Computed values

formula, symmetry, method, work function Φ [eV]
(1 0 0)-oriented WReB surface, "Fmmm, #69", r²SCAN, 5.11